Computed values

* tetragonal In$_{2}$AgSn (P4/mmm, #123), (110)-oriented surface, 9.4 Å film: PET-OMat-S (machine-learned potential) surface energy γ 0.3 J/m^2
* TiPdSi2 (Pmc21), (010) surface, 9.5 Å film: DFT-PBE work function 4.6 eV
* rhombohedral ordered Mg$_{0.5}$Hg$_{0.5}$S (R3m, #160), (11-20)-oriented surface, 6.2 Å film: DFT-PBE average nearest-neighbor distance 2.433 Å, slab thickness d between the centres of the outermost atoms 4.553 Å, shortest interatomic distance 2.394 Å
* trigonal ordered In$_{0.5}$Ga$_{0.5}$Se$_{0.75}$Te$_{0.25}$ (P3m1, #156), neutral Te self-interstitial, 32-atom cell, from the pure elements: PBE+D3(BJ) defect formation energy 1.9 eV